First-principles data

| Formula | Theory | Remark | Adatom adsorption energy E_ads (gas-phase atom as zero, negative if bound) [eV] |
|---|---|---|---|
| adsorbed W monomer on N-modified Cu(111) (¼ ML N) | RPBE | the same calculation in r2SCAN+rVV10 missed its lab check on metal adatoms; the adatom is metastable, as it's lower once it enters or rearranges the surface; the added element's arrangement is assumed | -9.603 |
| H/Pd(100) (single adatom) | r2SCAN+rVV10 | not checked against measurements; the slab's magnetism may be an artefact | -2.901 |